Crystal, Space group, Case, Method, Remark, Result
Sc6Bi5Te, C2/m, "(131) surface, ending in Sc6Bi5Te over Sc6Bi5Te", r²SCAN+rVV10, -, directionally averaged tensile surface stress 1.5 N/m
Sr4Zr3TiO12, "P-1, No. 2", "Ti on the Zr site (Ti_Zr), site 1a at 0 0 0, in the growth that favours it most", r²SCAN with HSE06 band edges, further charges may be stable, E_form (EF at midgap) 0.16 eV
La3AgSiSe7, "P63, No. 173", substitutional Mn on the La site (Mn_La), HSE06, -, E(0/-) - E_VBM 0.23 eV; E_CBM - E(0/-) 2.13 eV
Ba3Al2Si2, "Immm, No. 71", "neutral Ba vacancy (V_Ba), site 4j at 0.5 0 0.18, Ba-rich", r2SCAN, -, defect formation energy 2.1 eV
Ba6SrZr(BO3)6, "R-3, No. 148", substitutional La on the Sr site (La_Sr), r²SCAN with HSE06 band edges, further charges may be stable, emission FWHM at room temperature for hole capture in charge state 0 0.75 eV
tetragonal AgInSe2, -, substitutional Mg on the In site (Mg_In), HSE06, -, E(0/-) - E_VBM 0.05 eV; E_CBM - E(0/-) 0.88 eV
AgCuBrCl2, "P-1, No. 2", -, r²SCAN+rVV10, -, volume 22 Å³ per atom
Bi2O2Se, "C2/c, No. 15", "(11-1)-oriented surface, top layer Se, then BiO, from the bulk band edges", HSE06, -, electron affinity (EA) 3.6 eV
SrSnTeO6, "P312, No. 149", Sn vacancy (V_Sn), r²SCAN with HSE06 band edges, -, "ZPL (h⁺ capture at q = -1) 2.62 eV; lattice reorganization energy λ (h⁺ capture, initial q = -1) 1.56 eV; PL band maximum ħω_max for radiative capture of a VBM hole in charge state -1 1.06 eV; emission FWHM at room temperature for hole capture in charge state -1 0.70 eV"
AgCuGeSe3, Cc, Ag vacancy, HSE06, -, E(0/-) - E_VBM 0.16 eV; E_CBM - E(0/-) 0.29 eV
Sr3CoIrO6, "R-3c, No. 167", "(11-20)-oriented surface, top layer 2 Sr, then 2 O", r2SCAN, -, "shift of the outer Sr atoms toward the vacuum, relative to the slab midplane -0.21 Å"
Hf3Te2, I4/mmm, dilute Sc solute, r²SCAN+rVV10, it replaces Hf, solution enthalpy at the solid solubility limit 0.68 eV; ΔV 2.9 Å³ per solute atom
HgSbAs, "R3m, No. 160", "neutral Hg vacancy (V_Hg), Hg-rich", r²SCAN+rVV10, -, defect formation energy 0.1 eV
ilmenite-type CuVO3, "R-3, No. 148", substitutional F on the O site (F_O), HSE06, further charges may be stable, E(+/0) - E_VBM 0.46 eV; E_CBM - E(+/0) 0.99 eV
LaNi2In, "Pmma, No. 51", "(101)-oriented surface, top layer half a layer of Ni, then In and, on the other side, top layer half a layer of Ni, then La", r2SCAN, -, mean surface energy γ 1.22 J/m2; isotropic part of the mean tensile surface stress 1.1 N/m
monoclinic HfO2, P21/c, Zr on Hf's site next to interstitial H, PBE0, -, "binding energy Eb (Zr_Hf^× + H_i^• → (Zr_Hf–H_i)^•, positive means attraction) 0.00 eV; binding energy Eb (Zr_Hf^× + H_i′ → (Zr_Hf–H_i)′, positive means attraction) 0.07 eV"